Computed values

With GFN1-xTB (tight binding), we obtain for NaCl-type gallium(III) nitride (under biaxial strain of -3% in the (111) plane) an energy difference ΔE with respect to the unstrained lattice of 14.98 meV/atom and an average of the two in-plane principal stresses (tension taken as positive) of -7.639 GPa.
Calculations on W2TiMoTe8 (No. 156) with r²SCAN+rVV10 yield a lowest zone-center optical phonon frequency (negative if imaginary) of 14.85 cm^-1.
With LDA, we obtain for Bi2Pt (No. 225) a density of states within about 0.2 eV of the Fermi energy of 0.346 states/eV per atom.
With PBEsol, we obtain for ZnScGaSe3Te (P1) (on the lattice of ZnAlGaSe3Te) a calculated E_gap of 1.22 eV.
Calculations on YAuIn5 (No. 123) with HSE06 (remark: without LO-TO splitting) yield a highest phonon wavenumber at q = 0 (without LO–TO splitting) of 157 cm^-1.
With HSE06+D3(BJ), we obtain for Sn3Se4Te2 (No. 164) an atomic volume of 26.3 Å³ per atom.
Calculations on orthorhombic AgCNS (under biaxial strain of -2% in the (001) plane) with r²SCAN yield a lowest zone-center optical phonon frequency (negative if imaginary) of 11.45 cm^-1, a mean electronic dielectric constant ε∞ of 3.701 and a n∞ (orientational average) of 1.924.
With PBEsol, we obtain for L12 MnNi3 (under biaxial strain of -1.6% in the (001) plane) a lowest zone-center optical phonon frequency (negative if imaginary) of 219.7 cm^-1.
Calculations on Ba2SrSO6 (No. 225) (pressurized to 3 GPa) with PBEsol yield an atomic volume of 13.1 Å³ per atom.
With DD-RSH-CAM, we obtain for TlGaF6 (No. 148) a calculated E_gap of 8.42 eV.
With PET-OMat-S (machine-learned potential), we obtain for La2ZrNbGe2 (No. 71) (remark: without LO-TO splitting) a highest phonon wavenumber at q = 0 (without LO–TO splitting) of 204 cm^-1.
With HISS, we obtain for manganese aluminum (MnAl) (No. 123) (pressurized to 10 GPa) (remark: doubtful; without LO-TO splitting) a highest phonon wavenumber at q = 0 (without LO–TO splitting) of 324 cm^-1.
With AK13, we obtain for HgPbCl6 (No. 148) (remark: doubtful) a mean electronic dielectric constant ε∞ of 4.619 and a n∞ (orientational average) of 2.149.
Calculations on VAg3 (No. 221) with PBEsol+DMFT yield a calculated E_gap of 0.00 eV.
With MACE-MPA-0 (machine-learned potential), we obtain for RePd8 (No. 139) a lowest zone-center optical phonon frequency (negative if imaginary) of 87.14 cm^-1.
Calculations on Hf3TaO (No. 221) (uniaxial [110] strain of +1.5%) with r²SCAN+SOC yield an atomic volume of 17.5 Å³ per atom.
Calculations on AlTe (R-3m) (-0.75% biaxial strain in the (0001) plane) with rev-vdW-DF2 yield a calculated E_gap of 0.95 eV.
With PBEsol, we obtain for PtSiP2 (No. 115) a bulk modulus K of 124 GPa.
Calculations on B4N3P (No. 8) with r²SCAN yield a formation energy of -0.68 eV/atom.
With PBEsol, we obtain for ZnGa2SeS3 (Cm) a polycrystalline shear modulus in the Voigt-Reuss-Hill approximation of 29.14 GPa, a Young's modulus (Voigt–Reuss–Hill average) of 72.95 GPa, a highest Γ-point phonon frequency of the simulation cell of 348.6 cm^-1, an energy relative to the composition-weighted average of ZnGa2Se4 and ZnGa2S4 in their I-42m forms of 3.778 meV/atom, a Poisson's ratio (Voigt–Reuss–Hill average) of 0.252 and an isotropic aggregate VP of 4.529 km/s.
Calculations on chromium diarsenide (CrAs2) (No. 58) with SevenNet-0 (machine-learned potential) (remark: not the ground state; doubtful: it relaxed to a cell whose proportions differ from the given one's by over 8%) yield a bulk modulus K of 127 GPa.
With PET-MAD-S 1.6+D3(BJ) (machine-learned potential), we obtain for carbon dioxide (CO2) (No. 136) (pressurized to 2 GPa) a lowest zone-center optical phonon frequency (negative if imaginary) of 127.1 cm^-1.
Calculations on Hf2V3Co (R-3m) (+1% uniaxial strain along [11-20]) with optPBE-vdW yield a density of states within about 0.2 eV of the Fermi energy of 0.857 states/eV per atom, an energy difference ΔE with respect to the unstrained lattice of 0.639 meV/atom and a uniaxial normal stress (compression negative) of 1.404 GPa.
Calculations on SiBr2Cl (No. 12) (pressurized to 0.5 GPa) with evGW@r²SCAN yield a calculated E_gap of 7.60 eV.